Computed values

| Formula | Space group | Functional | Result |
|---|---|---|---|
| Rh2ZnIn | P4/mmm, No. 123 | r2SCAN meta-GGA | E_form -0.5 eV atom⁻¹ |
| C9H14N2O2S2 | P-1, No. 2 | r2SCAN+rVV10 shifted to the HSE06 gap | direct absorption onset at α = 1 μm⁻¹ 4.00 eV; calculated absorption onset energy minus bandgap 0.40 eV; direct absorption onset at α = 10 μm⁻¹ 4.39 eV; α at 589 nm (direct transitions only) 0.00 per μm; maximum theoretical PV efficiency for a 0.5-micrometer-thick absorber (direct absorption only) 0.1 % |
| BaMg4Zn9 | I4/mcm, No. 140 | r2SCAN meta-GGA | position of the reflectivity dip 580 nm; reflectance at the dip minimum 67 % |
| Ag13In5 | Pm | r2SCAN meta-GGA | average Bader charge of Ag -0.12 e; average Bader charge of In 0.32 e |
| NaRhGeO4 | Imma, No. 74 | r2SCAN meta-GGA | energy above the convex hull 0.0 meV per atom; atomization energy per atom 4.69 eV atom⁻¹; density 5.53 g/cm3 |
| Tl2NpBr2Cl4 | C2/m, No. 12 | r2SCAN+rVV10 | mh* along c 6.1 m0; effective mass of holes normal to the (100) plane 11 m0; hole effective mass along the b axis 24 m0 |
| LiAg2US4 | P2/m, No. 10 | r2SCAN shifted to the HSE06 gap | refractive index along the b axis at 589 nm 3.33; n(589 nm) at 42° from c 3.32; RI at 589 nm (vibration direction 25° from a) 4.11 |
| La2Pd4InSn3 | P-4m2, No. 115 | r2SCAN meta-GGA | N(EF) 0.57 per eV per atom |